Calculations on an O atom (neighbours Ga at 1.83 Å (which has 4 O), In at 2.07 Å (6 O), In at 2.13 Å (6 O)) in amorphous InGaZnO4 (defect-free, quenched sample 8, rearranged to a lower form, 1 eV broadening, energy scale calibrated to ZnO's measured peak) with r2SCAN with a full core hole (remark: such values missed their lab check; a learned potential made the glass) yield a leading-edge position of the O K-edge XAS at σ_abs = 0.25 Mb of 531.70 eV, a center of gravity of the O K-edge absorption from 528 to 548 eV of 538.60 eV, an O K-edge NEXAFS peak position (1st of 3) of 533.0 eV, an O K-edge XAS peak position (peak 2 of 3) of 535.0 eV and an energy position of peak 3 of 3 in the O K-edge absorption spectrum of 538.7 eV.